DFT results

## a free-standing (-111) film of 6 cation layers cut from monoclinic (P21/c) HfO2, bare, doped with 2 Sc for Hf and 1 O vacancy per 44 Å² cell, dopants in the outermost cation layer
r2SCAN on r2SCAN+rVV10 geometries results
remark: not checked against measurements
solution energy (taking up bixbyite Sc2O3 and giving off monoclinic HfO2): 0.044 eV per Sc
doping-induced shift of the dopant-side vacuum level relative to the far-side vacuum level: -0.84 eV

## aqueous Si-O scission with HCl as the etching species (Si(OH)2F-OSi(OH)3 cluster for SiO2), 3 additional explicit water molecules, 1 M preassociated etchant, alternative associative pathway, not the lowest path found
PBE0-D3(BJ)/SMD//B3LYP-D4 results
remark: this method missed its lab check
ΔG‡ at 25 °C (maximum rise in G from the reactants or any prior minimum): 96.6 kJ mol⁻¹

## gaseous silicon tetraiodide (SiI4), Si atom (bonded to 4 I), molecule in isolation
HSE06 ΔSCF on r2SCAN+rVV10 geometries results
Si 2p3/2 BE (vs. E_vac, one-point calibration to experiment): 108.90 eV
E_B(Si 2p3/2) − E_B(Si 2p3/2 of Si bonded to 4 H in gas-phase SiH4): 1.80 eV

## amorphous InGaZnO4 (cooled at 3 K/ps), Zn atom (bonded to 4 O; 3.09 Å from the defect) at an O vacancy (charge +2; the missing O was bonded to 1 In and 2 Ga; nearest metals Ga at 2.4 Å, Zn at 2.7 Å, Ga at 2.7 Å, In at 2.8 Å and Zn at 2.8 Å)
r2SCAN results
remark: such values missed their lab check; a learned potential made the glass
zinc-67 quadrupolar coupling C_Q: 33.5 MHz
quadrupole asymmetry parameter η: 0.81

## Ru(acac)3-based thermal ALD of ruthenium on ruthenium (10-15) with O3 as the reactant gas, doses: 10 Pa for 2 s then 100 Pa for 10 s, with 5 s purges, acac: acetylacetonate
a mean-field microkinetic model on r2SCAN+rVV10//rev-vdW-DF2 (worse than guessing on published processes) results
remark: this model missed its lab check; every site acts as a step edge in the model; the precursor already loosens a ligand as it lands; the model has no sink for the precursor's carbon, so any that stays limits growth; no sign that the precursor is stable; saturation is unsure, as dense layers rebuild the surface
maximum ALD window temperature in a 50–400 °C scan: 400 °C

## Pt4 cluster on Cu(100), putative global minimum, unreacted with the surface
r2SCAN+rVV10 results
remark: this method missed its lab check; a larger cell may hold a lower, longer shape
binding energy per atom relative to isolated adatoms (positive = bound): 0.28 eV
detachment energy of one atom to an isolated adatom: 0.17 eV
energy per atom above the bulk-metal reference: 0.42 eV
binding energy per atom relative to free atoms (positive = bound): 5.69 eV
fragmentation energy into adsorbed clusters of 2 and 2 atoms: 0.68 eV

## (CH3)3CNH2 adsorbed on the Ni (111) facet
detailed balance with unit sticking on optB88-vdW//rev-vdW-DF2 results
remark: the same calculation in rev-vdW-DF2 missed its lab check on binding energies
log10 of the rate constant for desorption in s⁻¹ at 200 °C: 3.9
log10 of the rate constant for desorption in s⁻¹ at 300 °C: 6.2
log10 of the rate constant for desorption in s⁻¹ at 400 °C: 7.8

## w-AlN:Ga with Ga at 83.3% of cation sites, fully relaxed, single Ga40Al8N48 SQS
r2SCAN+rVV10 results
mass density: 5.705 g/cm3
effective polar phonon frequency (⊥ c): 575 cm-1
effective polar-mode frequency along the c-axis: 549 cm-1

## beta-trisilicon tetranitride, carbon on the nitrogen site, charge 0, spin 1/2, on the N site with 3 Si at a mean 1.73 Å, about C3h symmetry, nucleus: Si with 3 N at 1.73 to 1.74 Å and 1 C at 1.81 Å, 1.81 Å from the atom with the most spin, mean of 3 alike
HSE06 results
remark: the isotropic part lacks core polarization
²⁹Si principal hyperfine coupling constant (smallest in magnitude): 34.7 MHz
²⁹Si A-tensor principal component of second-largest magnitude: 37.9 MHz
²⁹Si HF tensor principal value A_ii (largest in magnitude): 39.4 MHz

## formation of surface-bound Al(acac) and one Cl adatom from Al(acac)Cl adsorbed on the Al/Co-terminated (110) facet of CoAl, acac: acetylacetonate
r2SCAN+rVV10//rev-vdW-DF2 results
remark: this method puts whole depositions too far uphill; the program warned about an electronic state; the slab's lower magnetic state isn't used
reaction energy E_rxn, non-interacting separate adsorbates: 0.12 eV

## amorphous SiO2 surface bearing 4.1 OH groups per nm², reaction O-H* + Si2H6 → O-SiH2(SiH3)* + H2, A = 1.45 nm² per cell
optB88-vdW//r2SCAN+rVV10 results
remark: r2SCAN+rVV10 missed its lab check on barriers; one patch of a glass that a learned potential made; the slab has a lower form
transition-state energy relative to the adsorbed state: 1.60 eV
ΔE‡ relative to the separated reactants: 0.90 eV

## alpha-Al2O3 [R-3c], C on Al's site, in its lowest form at each charge
DD-r2SCAN results
remark: not checked against measurements
(-/0) acceptor level above the valence band: 6.39 eV
pressure coefficient of the (0/-1) charge transition level with respect to the valence band edge: 12 meV/GPa
linear pressure coefficient of E_CBM − ε(0/-1): 39 meV/GPa

## wurtzite GaN [P63mc], Al on Ga's site next to interstitial N, charge -1, C1 symmetry
r2SCAN results
bond length r(N–N) in the defect center: 1.487 Å
⟨d(Al–N)⟩ over 4 N neighbors of the defect Al: 1.904 Å
net integrated spin magnetization: 0 Bohr magnetons

## amorphous In-Ga-Zn-O (In:Ga:Zn = 5:1:6), In atom (with a share of the trapped electrons; neighbours O at 2.15, 2.17, 2.18, 2.22 and 2.29 Å; nearest metal In at 2.94 Å; 1.89 Å from the defect) at an O vacancy holding one H (charge -1; as H on metal; the missing O was bonded to 2 In and 2 Zn; nearest metals In at 1.6 Å, In at 1.9 Å, In at 2.5 Å, Zn at 2.5 Å and Zn at 2.8 Å)
LAK on r2SCAN geometries results
remark: such values missed their lab check, which had only other elements; a learned potential made the glass; it may ionize in a larger cell; metals trap two of the electrons, and in HSE06 such forms are almost never as stable as charge +1; includes a lasting rearrangement of the glass
¹¹⁵In quadrupolar coupling constant C_Q: 96 MHz
quadrupole asymmetry parameter η: 0.65

## nickel cluster (n = 5) on a bare WC(0001) substrate with an tungsten-terminated surface, energetically preferred 3D or upright adsorption geometry
r2SCAN+rVV10 results
shortest intracluster Ni–Ni distance: 2.28 Å
nearest-neighbor distance to a surface W atom: 2.39 Å
sum of the Bader charges of the cluster atoms: -1.43 e
Hirshfeld-partitioned net spin moment on the supported cluster: 2.2 Bohr magnetons
cluster–support adhesion energy, E_adh (gas-phase cluster fixed in the adsorbed geometry as reference, positive for binding): 13.12 eV

## gaseous ZnEt2(OH2), name: aquadiethylzinc
ωB97M-V without VV10//ωB97X-D3(BJ) results
μ_tot: 2.55 D

## an O vacancy in amorphous In-Ga-Zn oxide (In:Ga:Zn = 2:3:1), 174-atom sample no. 1
DD-PBE0 + transition-state theory with r2SCAN prefactors results
remark: a learned potential made the glass; not checked against measurements
log D (base 10, D in cm²/s) for the +2 charge state at 100 °C: -23.4
log D (base 10, D in cm²/s) for the +2 charge state at 200 °C: -18.6
log D (base 10, D in cm²/s) for the +2 charge state at 300 °C: -15.6
log D (base 10, D in cm²/s) for the +2 charge state at 400 °C: -13.5

## the gas-phase dissociation Ga(CH2SiMe3)Cl2 → Ga(CH2SiMe3)Cl + Cl
B2GP-PLYP-D3(BJ)//ωB97X-D3(BJ) results
remark: not checked against measurements
energy required to break the bond at T = 0 K: 4.35 eV

## amorphous HfO2 surface bearing 6.7 OH groups per nm², methanethiol adsorbed, A = 1.19 nm² per cell
r2SCAN+rVV10 results
remark: one patch of a glass that a learned potential made
change in the cell's dipole moment on adsorption (positive if its positive end points outward): 0.07 e Å
ΔE_ZPE of adsorption: 0.05 eV
molar entropy of adsorption (harmonic) at 250 °C and 1 bar: -155 J/(mol K)

## columbium [Im-3m], shear displacement of 1/2[1-11] across the (110) slip plane, ε_∥ = −2% (biaxial, in-plane, tension positive)
r2SCAN results
remark: not checked against measurements
γ_usf with in-plane atomic positions held fixed and relaxation along the plane normal: 641 mJ/m²
fractional slip displacement at the energy maximum, relaxed only along the plane normal: 0.5
maximum restoring stress, relaxation along the plane normal only: 7.76 GPa

## gas-phase reaction GeCl3(hmds) → GeCl3 + hmds, hmds: bis(trimethylsilyl)amido
PBE0-D3(BJ) results
initial-state Ge-N bond length for the ligand that is lost: 1.794 Å
total WMBO to the leaving ligand: 0.93
reciprocal of the compliance constant of the bond that breaks: 376 N/m
atoms-in-molecules (AIM) charge on the leaving ligand in the reactant: -0.43 e
vertical electronic dissociation energy (unrelaxed fragments): 387 kJ mol⁻¹

## H-covered Si0.5Ge0.5(100) surface (2×1, 1 H on each dimer atom), etch step (*Ge)(*GeH)(*Si)Si(OH) + H2O(g) + H2O(g) → (*Ge)(*GeH)Si(OH)2 + *SiH + H2O(g) (H2O breaking the Si-Si back bond, with a second H2O as the proton's relay), target Si bound before the step to O at 1.66 Å, another Si at 2.36 Å and two Ge neighbours at 2.41 and 2.47 Å, 2.36 Å bond severed, in-plane cell area 1.22 nm²
HSE06-D3(BJ)//r2SCAN+rVV10 with a ωB97M-V cluster correction results
remark: not checked against measurements; one random arrangement of the alloy
coadsorption energy E_coads of both reactant molecules (negative = bound): -0.88 eV
ΔE (separated reactants → separated products): -0.53 eV
reaction energy ΔE_r (free reactants to adsorbed products, desorption excluded): -0.93 eV
E_des of the gaseous product: 0.39 eV

## P on B's site in free-standing monolayer h-BN
rev-vdW-DF2 results
remark: such values missed their lab check
(0/+) donor level above the valence band: -0.26 eV
(+1/0) transition level referenced to vacuum: -6.23 eV

## interfacial Mg at coincident Mo(110)/Ru(0001), Mo site, d = 1.2 Å from interface, 1.05 nm²/solute atom, surface cells 15:16, twist θ = 24.7°, ε(Ru) = 3% and 0.9%
r2SCAN results
remark: not checked against measurements; an idealized interface, with no sites tried inside the Ru
ΔE_seg (bulk Mo substitutional reference, negative = exothermic segregation): -0.37 eV

## w-AlN:In with In at 8.33% of cation sites, stress-free, single Al44In4N48 special quasirandom structure, collective polarization reversal through the hexagonal-BN-like intermediate
r2SCAN results
remark: the same calculation in r2SCAN+rVV10 missed its lab check; real films switch at far lower fields
intrinsic coercive field from max. dE/dP along the path, forward switching: 34.5 MV/cm
intrinsic coercive field from the maximum slope of the switching path, backward: 34.5 MV/cm

## 3-layer stack of InSe in AbbA CaaC AbbA stacking, stacking listed bottom to top, anions in uppercase, under an out-of-plane electric field D/ε0, positive pointing up, fixed atomic positions
r2SCAN+rVV10 results
remark: not checked against measurements
out-of-plane electronic polarizability per unit area divided by ε_0 (slope of potential step vs. field): 21.62 Å

## anatase TiO2 supercell of 8 formula units with 1 Bi and 1 Ta substituting for Ti, space group P1, fully optimized lattice, most stable atomic arrangement found, axes referred to ideal anatase with a ≤ b
LDA results
remark: not checked against measurements; includes local shifts around the defects
polar displacement parallel to a averaged over titanium sites: 0.016 Å
average polar displacement of Ti along b: 0.001 Å
mean Ti polar displacement along the c axis: 0.076 Å

## GaAs [F-43m], Te on As's site at the Ga core of the 30° Shockley partial, Burgers vector 1/6⟨112⟩, line along ⟨110⟩, glide plane (111), core structure: glide set, with its core atoms paired along the line, one defect per 16.0 Å of line
HSE06 on r2SCAN geometries results
remark: not checked against measurements
most stable charge state at the dislocation core with the Fermi level at mid-gap: 1 e
thermodynamically stable defect charge state in bulk, midgap Fermi level: 1 e

## trizinc dinitride [Ia-3]
rev-vdW-DF2 results
remark: not checked against measurements
Δ_fH at T = 298 K, harmonic, referenced to Zn(s) + N2(g) at p(N2) = 1 bar: 0.030 eV atom⁻¹

## biaxially strained H-covered Si(001)-(2×1), ε = −1.5%, reaction Si2H6(g) + H* → SiH3* + SiH4(g) (exchange with a surface group; the molecule's Si atom gives one of its own H atoms to the leaving group, and takes the surface's) at a surface Si atom, A = 2.29 nm² per surface cell
r2SCAN+rVV10 results
remark: not checked against measurements
precursor-state adsorption energy before reaction (negative = bound): -0.32 eV
ΔE_rxn from the separated reactants to the separated products: -0.29 eV
E(adsorbed products) − E(separated reactants), before desorption: -0.43 eV
energy required to desorb the gaseous product: 0.15 eV

## a-SiO2/a-InGaZnO4 stack, Si atom (bonded to 3 O at 1.55 to 1.56 Å; 5.0 Å from the defect's centre; 1.7 Å into the amorphous SiO2 from the interface) at an O vacancy with added H (charge +3; 1.2 Å into the amorphous InGaZnO4 from the interface) in a stack
HSE06 ΔSCF results
remark: atoms' shifts narrowly missed their lab check; one small model of the interface; includes a wider rearrangement of the stack; atoms move off their sites; the passivant doesn't stay bonded at the defect; the frozen core made Si's shifts 12% too large in test molecules
Si 2p binding energy shift with respect to the same atom without the defect: 2.46 eV

## lutetium-doped HfO2 in the polar Pca2_1 phase, Lu on 18.8% of cation sites with compensating V_O on 4.69% of O sites, no applied stress, random alloy modelled by one Hf26Lu6O61 SQS, single-domain, axis convention: 1 the longest axis, 3 parallel to P on the fluorite-referenced branch
r2SCAN results
remark: not checked against measurements; the polar phase is strongly distorted; a more distorted form of the stress-free polar phase is lower
piezoelectric charge constant d33: 0.4 pm/V
piezoelectric charge constant d31: 2.2 pm/V
piezoelectric charge constant d32: -1.4 pm/V
piezoelectric charge constant d15: 5.3 pm/V
piezoelectric charge constant d24: 13.0 pm/V
thin-film piezoelectric coefficient d33,f along c, substrate-clamped: 0.49 pm/V